SiO2 on Si0.75Ge0.25(001) strained to Si, O atom (bonded to 2 Si at 1.61 to 1.62 Å with an angle of 157°; 4.7 Å into the amorphous SiO2 from the interface) in a stack by r²SCAN ΔSCF on HSE06 geometries (remark: atoms' shifts narrowly missed their lab check; one small model of the interface; the alloy is an ordered stand-in) -> E$_B$ − ⟨E$_B$⟩ for O 1s (average taken inside the amorphous SiO$_2$) 0.15 eV
Rh (space group #225), freestanding 0.44 nm thick membrane with (111) surface orientation, made, 2 atomic layers thick, [10-1] transport direction, T = 300 K by PBEsol on rescaled r²SCAN geometries (remark: not checked against measurements; the relaxation wasn't fully converged) -> ballistic Landauer conductance per unit width at μ − E$_F$ = -0.2 eV 12.5 G₀/nm, ballistic Landauer conductance per unit width at μ − E$_F$ = -0.1 eV 12.3 G₀/nm, ballistic Landauer conductance per unit width at μ − E$_F$ = +0.1 eV 12.0 G₀/nm, ballistic Landauer conductance per unit width at μ − E$_F$ = +0.2 eV 11.5 G₀/nm
(100)-oriented Si$_{0.5}$Ge$_{0.5}$ in the 2×1 dimer reconstruction with one chemisorbed H at every dimer atom, C atom (in C9H24HfN3; bonded to 3 H and N; one of 3 alike) of the adsorbed product of the step Si-H* + Hf(NEtMe)4 → Si-Hf(NEtMe)3* + HNEtMe, 0.82 nm⁻² coverage by PBEsol ΔSCF on r²SCAN+rVV10 geometries (remark: its lab check passed, but had no case like this; one random arrangement of the alloy; the product may have lower forms) -> C 1s XPS binding energy referred to the vacuum level of the surface before adsorption and calibrated to a single measured peak 290.22 eV
gaseous AlMe(vinyl)⁻, singlet, anion of: methyl(vinyl)aluminium by ωB97X-D3(BJ) -> zero point energy (ZPE) 2.036 eV